HSE06 hybrid DFT run on In2Ni4Sb2TiZr3 in C2 finished: volume = 18 Å³ per atom